DFT results

Compound; System; Theory; Remark; 0 K thermochemical threshold energy [eV]
gas-phase dissociative ionization e⁻ + SiMeCl3 → SiMeCl2⁺ + Cl + 2 e⁻; -; B2GP-PLYP-D3(BJ)//ωB97X-D3(BJ); not checked against measurements; 11.96
the gas-phase dissociative electron attachment e⁻ + GaH2(NiPr2) → GaH(NiPr2)⁻ + H; -; r2SCAN-D4//ωB97X-D3(BJ); not checked against measurements; 2.04
process e⁻ + Ta(SH)5 → Ta(SH)4⁻ + SH (DEA, gas phase); -; PBE0-D3(BJ)//ωB97X-D3(BJ); "not checked against measurements; a ground state's spin is unsure"; 1.14
the gas-phase dissociative ionization e⁻ + Hf(NMe2)3 → Hf(NMe2)2 + NMe2⁺ + 2 e⁻; -; PBE0-D3(BJ)//ωB97X-D3(BJ); "not checked against measurements; a ground state's spin is unsure; the ion is taken intact, though it has a lower isomer"; 12.44
gas-phase electron-impact dissociative ionization e + CF3COF → CF3CO⁺ + F + 2e; parent molecule: trifluoroacetyl fluoride; B2GP-PLYP-D3(BJ)//ωB97X-D3(BJ); this method's mean absolute error is over its lab check's limit; 13.58
reaction GeBrI3(g) + e⁻ → GeI3⁻(g) + Br(g); -; ωB97M-V//ωB97X-D3(BJ); not checked against measurements; -0.96
ion-pair production in the gas phase (e + SnH2(PH3) → SnH(PH3)⁺ + H⁻ + e); -; CCSD(T)//ωB97X-D3(BJ); not checked against measurements; 8.37
the gas-phase ion-pair formation e⁻ + Fe(CO)4(OH2) → Fe(CO)3(OH2)⁻ (as loosely held pieces) + CO⁺ + e⁻; -; r2SCAN-D4//ωB97X-D3(BJ); "not checked against measurements; the double hybrid and the other functionals disagree; a ground state's spin is unsure"; 13.75
the gas-phase dissociative ionization e⁻ + GeCl2(NMe3) → GeCl2 + NMe3⁺ + 2 e⁻; -; PBE0-D3(BJ)//ωB97X-D3(BJ); not checked against measurements; 8.72
the gas-phase ion-pair formation e⁻ + InMeF2 → InF2⁻ + CH3⁺ + e⁻; -; CCSD(T)//ωB97X-D3(BJ); not checked against measurements; 9.34
gas-phase ion-pair formation e⁻ + InH2Me → InH2⁺ + CH3⁻ + e⁻; -; ωB97M-V//ωB97X-D3(BJ); not checked against measurements; 9.36
electron-induced loss of a singly charged hydrogen cation from gas-phase SbH2(NCO) leaving neutral SbH(NCO) and 2 free electrons; -; CCSD(T)//ωB97X-D3(BJ); not checked against measurements; 16.31
gas-phase dissociative electron attachment e⁻ + ZrCl2(NMe2) → ZrCl(NMe2) + Cl⁻; -; r2SCAN-D4//ωB97X-D3(BJ); "not checked against measurements; a ground state's spin is unsure"; 1.85
gas-phase dissociative electron attachment e⁻ + AlMe2(OAc) → AlMe2 + OAc⁻; -; CCSD(T)//ωB97X-D3(BJ); not checked against measurements; 2.87
gas-phase dissociative electron attachment e⁻ + Al(vinyl)Cl2 → Al(vinyl)Cl⁻ + Cl; -; ωB97M-V//ωB97X-D3(BJ); not checked against measurements; 3.45
the gas-phase dissociative ionization e⁻ + ZrHCl2 → ZrHCl + Cl⁺ + 2 e⁻; -; r2SCAN-D4//ωB97X-D3(BJ); not checked against measurements; 18.35
gas-phase dipolar dissociation e⁻ + Pt(CO)2(NH3) → Pt(CO)2⁻ + NH3⁺ + e⁻; -; r2SCAN-D4//ωB97X-D3(BJ); not checked against measurements; 9.33
gas-phase dissociative ionization e⁻ + CoCl2(OMe2) → CoCl(OMe2) + Cl⁺ + 2 e⁻; -; r2SCAN-D4//ωB97X-D3(BJ); not checked against measurements; 16.81
ion-pair production in the gas phase (e + RhHF2 → RhF2⁺ + H⁻ + e); -; PBE0-D3(BJ)//ωB97X-D3(BJ); not checked against measurements; 12.13
electron-induced loss of a singly charged fluorine cation from gas-phase MoFCl2 leaving neutral MoCl2 and 2 free electrons; -; CCSD(T)//ωB97X-D3(BJ); not checked against measurements; 22.53
the gas-phase dissociative ionization e⁻ + La(iPr-fmd)2 → La(iPr-fmd) + iPr-fmd⁺ (rearranged) + 2 e⁻; iPr-fmd: N,N'-diisopropylformamidinato; r2SCAN-D4//ωB97X-D3(BJ); "not checked against measurements; a ground state's spin is unsure"; 10.63
the gas-phase dissociative ionization e⁻ + Ge(allyl)Cl3 → Ge(allyl)Cl2 + Cl⁺ + 2 e⁻; -; r2SCAN-D4//ωB97X-D3(BJ); not checked against measurements; 16.87
gas-phase dissociative ionization e⁻ + InCl2(dmae) → InCl(dmae)⁺ + Cl + 2 e⁻; dmae: 2-dimethylaminoethoxo; r2SCAN-D4//ωB97X-D3(BJ); not checked against measurements; 10.56
gas-phase dissociative ionization e⁻ + BCl2(NHtBu) → BCl2⁺ + NHtBu + 2 e⁻; -; ωB97M-V//ωB97X-D3(BJ); not checked against measurements; 12.85
gas-phase DEA reaction CBrI3 + e⁻ → CI3 + Br⁻; -; B2GP-PLYP-D3(BJ)//ωB97X-D3(BJ); not checked against measurements; -1.03
the gas-phase dissociative electron attachment e⁻ + AsH2Ph → AsHPh⁻ + H; -; CCSD(T)//ωB97X-D3(BJ); not checked against measurements; 1.51
electron-induced loss of a singly charged bromine cation from gas-phase IrBr3 leaving neutral IrBr2 and 2 free electrons; -; CCSD(T)//ωB97X-D3(BJ); not checked against measurements; 13.68
gas-phase DEA reaction HfFCl3 + e⁻ → HfCl3 + F⁻; -; r2SCAN-D4//ωB97X-D3(BJ); not checked against measurements; 3.58
dissociative ionization of gaseous AsF by electron impact to form As⁺ + F + 2 e⁻; -; r2SCAN-D4//ωB97X-D3(BJ); "not checked against measurements; an atom's spin-orbit lowering may be too small"; 14.26
the gas-phase dissociative ionization e⁻ + Si(NSi2H6) → Si⁺ + NSi2H6 + 2 e⁻; -; ωB97M-V//ωB97X-D3(BJ); not checked against measurements; 12.42
the gas-phase dissociative electron attachment e⁻ + GeH2(py) → GeH2⁻ + pyridine; py: pyridine; PBE0-D3(BJ)//ωB97X-D3(BJ); not checked against measurements; -0.04
gas-phase dissociative electron attachment e⁻ + CuCp(CO) → Cu(CO)⁻ (as loosely held pieces) + Cp; -; r2SCAN-D4//ωB97X-D3(BJ); "not checked against measurements; a ground state's spin is unsure"; 3.45